[r²SCAN] Cl substituting for Ru at the Σ3 (111)[1-10] symmetric tilt grain boundary in RuAl with the CsCl structure, on a Ru site at a distance of 1.2 Å from the grain boundary plane, 1 solute atom per 0.62 nm² of boundary (remark: not checked against measurements): segregation energy from substitutional solution in the RuAl bulk (negative when the solute is bound) = -0.89 eV
[r²SCAN] Al substituting for Ru at the metastable form of the coincidence interface of RuAl(110) with O-terminated α-quartz SiO2(0001), substituting on the most open Ru site, one antisite atom per 1.26 nm², matched at 10:6 surface cells, rotated by 0°, SiO2 strained by 1.1% and -1% (remark: not checked against measurements; an idealized interface, with no sites tried inside the SiO2; the partner has distorted; the clean interface may be only metastable; may not be fully relaxed; the host has moments that may be an artifact; the interface was relaxed in a higher electronic state): segregation energy from substitutional solution in the RuAl bulk (negative when the solute is bound) = -2.62 eV
[r²SCAN] Al substituting for Ru at the RuAl(110)/N-terminated TiN(111) coincidence interface, substituting on the most open Ru site, one antisite atom per 1.64 nm², matched at 13:21 surface cells, rotated by 11.3°, TiN strained by 1.7% and -1.2% (remark: not checked against measurements; an idealized interface, with no sites tried inside the TiN): segregation energy from substitutional solution in the RuAl bulk (negative when the solute is bound) = -0.23 eV